[r2SCAN+rVV10] a single Cr adatom at a B step (with a triangular microfacet) of Ru(0001) (remark: this method missed its lab check on metal adatoms; the program warned about an electronic state; functionals disagree on its spin; the slab's magnetism may be an artefact): adatom adsorption energy at the lower step edge, referenced to the isolated atom (negative if bound) = -3.637 eV
[DFT-PBEsol] single manganese adatom at the B-type step edge, with its triangular microfacet, on platinum (111) (remark: the same calculation in r2SCAN+rVV10 missed its lab check on metal adatoms): adatom adsorption energy at the lower step edge, referenced to the isolated atom (negative if bound) = -5.061 eV
[DFT-PBEsol] single Zr adatom at a type-A step edge (square microfacet) of Al(111) (remark: the same calculation in r2SCAN+rVV10 missed its lab check on metal adatoms; the adatom is metastable, as it's lower once it enters or rearranges the surface): adatom adsorption energy at the lower step edge, referenced to the isolated atom (negative if bound) = -6.048 eV